First-principles data

| compound | symmetry | system | theory | result |
|---|---|---|---|---|
| FeSi | No. 14 | - | PBEsol | volume 11 Å³/atom |
| S | No. 14 | P = 6 GPa | HSE06+D3 | calculated smallest direct gap 2.824 eV |
| VInO3 | No. 194 | at the lattice parameters of VGaO3 | r²SCAN | mean distance to the nearest neighbour 1.949 Å; mean distance from the In site to its 5 nearest neighbours 1.945 Å |
| Mg5HgSTe5 | No. 25 | - | HSE06 | density 4.322 g/cm³; mean distance to the nearest neighbour 2.722 Å; lattice constant a 4.515 Å; lattice constant b 4.515 Å; lattice constant c 18.70 Å; mean distance from the Mg site to its 4 nearest neighbours 2.732 Å |